{"formula": "KAgHfSe2S", "sg": "P2_1/m, #11", "xc": "r²SCAN+rVV10", "computed smallest direct gap [eV]": 1.28, "computed E_gap with SO coupling [eV]": 1.16}
{"formula": "Ba2Hf3S8", "sg": "C2/m", "xc": "HSE06", "computed smallest direct gap [eV]": 2.71, "computed E_gap with SO coupling [eV]": 2.61, "computed smallest same-k valence-to-conduction gap with SOC [eV]": 2.68}